Simulation summary

At the harmonic transition-state theory on rev-vdW-DF2 level, the elementary step N$_{2}$H$_{4}$* → NH$_{2}$NH* + H* on PF$_{3}$-covered Ru(0001) with 2.9 preadsorbed PF$_{3}$ per nm² (slab cell with a surface area of 1.02 nm²) (remark: this method missed its lab check on clean surfaces' barriers; any barrier to entering the layer is left out) shows a log10 of the unblocked reaction probability per gas-surface encounter at 300 °C (no blocking by the layer) of 0.0.